Formula	System	Functional	Mean distance from S to 2 O neighbours (for the defect's S) [Å]
monoclinic HfO2	sulfur incorporated on the oxygen sublattice neighboring magnesium incorporated on the hafnium sublattice (S_O–Mg_Hf), C1-symmetric defect at the 3-fold O site, q = +4	HSE06 at r2SCAN's lattice	1.512